DFT results

* a-InGaO (In:Ga = 3:1), Ga atom (bonded to 5 O; 3.79 Å from the defect) at an O vacancy (charge +2; the missing O was bonded to 2 In and 1 Ga; nearest metals In at 2.1 Å, Ga at 2.4 Å, In at 2.8 Å, In at 3.1 Å and In at 3.5 Å): r2SCAN (remark: such values missed their lab check; a learned potential made the glass; includes a lasting rearrangement of the glass) ⁷¹Ga quadrupolar coupling constant C_Q 13.3 MHz, EFG asymmetry parameter η 0.10
* thermal ALD of Mo on Mo(110) from MoH2(EtCp)2, then NH3, doses: 10 Pa for 2 s then 100 Pa for 10 s, with 5 s purges: a mean-field microkinetic model on optB88-vdW//rev-vdW-DF2 (worse than guessing on published processes) (remark: this model missed its lab check; the precursor already loosens a ligand as it lands; the model has no sink for the precursor's carbon, so any that stays limits growth; no growth of Mo, with solid MoN favoured; that may be false, as this functional puts deposition too far uphill) net Mo deposition per ALD cycle at 200 °C 0.00 atoms/nm²
* Cu (fcc) sigma-9 (221)[1-10] symmetric tilt boundary containing Ti, most stable site, solute coverage of 1 atom per 0.77 nm²: r2SCAN minimum Ti-Cu distance from the solute 2.41 Å, Bader charge of the titanium solute 1.42 e, Hirshfeld spin moment of the Ti solute 0.00 μ_B, Voronoi atomic volume of segregated Ti 13.5 Å^3
* otherwise H-covered Si(001)-2×1 with unrebonded SB steps, reaction CH3* + H* → CH4(g) (recombinative desorption) at two neighbouring atoms of a step's edge (Si-CH3 and Si-H), 4.73 nm² cell: HSE06-D3(BJ)//r2SCAN+rVV10 (remark: r2SCAN+rVV10 missed its lab check on barriers; a spin crossing wasn't calculated; a state with two lone dangling bonds may have a lower, spin-polarized form; its electronic state is in doubt) Eb,rev referenced to the adsorbed products 1.18 eV
* alpha-SnO (P4/nmm, tetragonal), Hf_Sn defect, each chemical potential set to the energy per atom of the pure element: r2SCAN+rVV10 with HSE06 band edges (remark: an unsure finite-size correction; not checked against measurements) formation energy with the Fermi level at midgap -2.48 eV, most stable charge state with the Fermi level at midgap 1 e
* (Nd, H) co-doped anatase TiO2 (1 Nd_Ti + 1 H_i in 8 f.u.), space group P1, fully optimized lattice, most stable atomic arrangement found, axes referred to ideal anatase with a ≤ b: PBEsol (remark: not checked against measurements) a-axis lattice constant 3.750 Å, lattice parameter b 3.755 Å, c 10.362 Å, formula-unit volume 36.46 Å^3, maximum lattice angle deviation from 90° 1.7 deg
* Ag (Fm-3m, cubic), densely packed, square-faceted A step on the (111) facet, non-reconstructed (557) vicinal slab, 1 ML step height, 14.1 Å terrace width: LDA on rescaled PBEsol geometries (remark: the same calculation in r2SCAN+rVV10 missed its lab check; not converged with the slab's thickness or the k-mesh) step energy per repeat unit along the edge 273 meV, step formation energy β per unit length 96.6 meV/Å
* bare cubic TaN(100), distorted, reaction HfI4 → HfI3* + I*, lateral cell area: 1.54 nm²: r2SCAN+rVV10 (remark: its electronic state is in doubt; the ideal slab's distortion is peculiar to this cell) dTS(Hf–I) of the bond cleaved in the reaction 4.53 Å, lower bound on the imaginary frequency along the reaction coordinate at the transition state 27 cm⁻¹, zero-point correction to the activation energy measured from the separated reactants 0.02 eV
* supported Mn_4 cluster on bare TiN(111), Ti-terminated, lowest-lying isomer found, unreacted with the support: PBEsol (remark: the same calculation in r2SCAN+rVV10 missed its lab check; the slab's magnetism may be an artefact) energy per atom to break the cluster up completely into isolated adatoms on the surface 0.36 eV, detachment energy of one atom to an isolated adatom 0.36 eV, E_bind per atom, free-atom reference (positive = stable) 3.82 eV, dissociation energy into adsorbed 2-atom and 2-atom clusters 0.75 eV
* amorphous SiO2 with 4.1 OH/nm², reaction [C4H9O3P]H* + Ru(EtCp)(dmpd) → [C4H9O3P]Ru(EtCp)* + Hdmpd (Ru(EtCp)(dmpd) = (2,4-dimethylpentadienyl)(ethylcyclopentadienyl)ruthenium) at a full inhibitor layer of butylphosphonic acid (bound by BuPO3H2 + OH* → PC4H10O3* + H2O; 3.4 per nm²), less one molecule per cell,, 1.45 nm² surface unit cell, gas-phase pressure of 10 Pa: transition-state theory on ωB97M-V//r2SCAN+rVV10 (remark: not checked against measurements; from a constrained structure, not a true saddle; one patch of a glass that a learned potential made; the slab has a lower form; with estimated vibrations) Arrhenius activation energy for reaction from the adsorbed state (250 °C) 1.03 eV, log10 of the rate constant from the adsorbed state in s⁻¹ at 250 °C 3.4, log10 kr (reverse reaction, kr in s⁻¹) at 250 °C 1.3, log10 of the reactive sticking probability at 250 °C -6.3
* 4H-polytype SiC(0001) otherwise covered by H, reaction C2H2(g) → C2H2* (addition to dangling bonds; one C atom bonds to each site) at two neighbouring top atoms (bare Si and bare Si), 0.98 nm² slab cell: ωB97M-V//r2SCAN+rVV10 (remark: not checked against measurements; its electronic state is in doubt) reaction energy from separated reactants to product -4.74 eV
* bare RuAl(110), surface Al atom (bonded to 6 Ru and 3 Al, and to Cl of the adsorbate; level with the adsorbate-free surface's top heavy atom) beside reacted SiMe3Cl (split into C2H6Si (on Ru), CH3 (on Ru) and Cl (on Al and Ru)), coverage 1.00 per nm²: RPBE ΔSCF on r2SCAN+rVV10 geometries (remark: its lab check passed, but had no case like this; other products may be lower) Al 2p3/2 BE shift from the substrate signal 0.60 eV
* HfSiO4 (I41/amd), interstitial H next to interstitial H, in its lowest form at each charge: DD-r2SCAN (remark: not checked against measurements) min eig(Pij), elastic dipole tensor, q = -2, EF − E_VBM = 0 (positive for expansion) -2.0 eV, P2 (principal elastic dipole components ordered P1 ≤ P2 ≤ P3, positive = expansive), q = -2, EF = E_VBM 5.0 eV, largest principal elastic dipole component, q = -2, Fermi level referenced to and set at the VBM (positive sign for lattice dilation) 22.5 eV
* bixbyite In2O3 (Ia-3, cubic), Ir_In defect, site 8a, first coordination shell 6 × O, average site–O distance 2.18 Å: r2SCAN with HSE06 band edges (remark: a lower state may be missing; spin-orbit coupling matters here, and is left out; less sure for a partly filled d or f shell; the host's gap may be too narrow) (3+/2+) triple donor level above the valence band 0.64 eV, (3+/2+) triple donor level below the conduction band 1.96 eV, (2+/+) double donor level above the valence band 1.34 eV, (2+/+) double donor level below the conduction band 1.26 eV, (+/0) donor level above the valence band 2.22 eV, donor ionization energy (+/0) 0.39 eV
* gaseous SiMe3Et, name: ethyltrimethylsilane: ωB97M-V//ωB97X-D3(BJ) (remark: not checked against measurements) IP_vert 9.93 eV, first adiabatic ionization energy 8.80 eV
* C2H4 adsorbed on the Si/Ti termination of Ti5Si3(0001): detailed balance with unit sticking on r2SCAN+rVV10//rev-vdW-DF2 (remark: the same calculation in rev-vdW-DF2 missed its lab check on binding energies; run without spin, with rev-vdW-DF2's change with spin added; the program warned about an electronic state) log10(kd/s⁻¹) for desorption at 200 °C -5.4, log10(kd/s⁻¹) for desorption at 300 °C -1.5, log10(kd/s⁻¹) for desorption at 400 °C 1.2